First-principles data

BaCdSiS4 (I222)
functional: HSEsol
calculated E_gap: 3.7 eV

NaLi2AlF6 (P42/n)
functional: r2SCAN+rVV10
net magnetization: 0.0 μB per atom

Ba3LaSb3 (Cc)
functional: r2SCAN+rVV10
mean atomic volume: 38 Å^3/atom

KBaCo4P4 (Cmmm)
functional: PBEsol+DMFT at 600 K with a fixed double counting, paramagnetic
DMFT-calculated electronic gap of the paramagnet: 0.0 eV
DFT+DMFT mass enhancement factor: 1.4
electronic specific heat coefficient γ per formula unit from dynamical mean-field theory: 32.0 mJ/(mol K²)
largest single-axis instantaneous local moment from dynamical mean-field theory: 1.40 μ_B
largest persistent on-site moment along one axis in the paramagnetic DMFT solution: 0.2 μ_B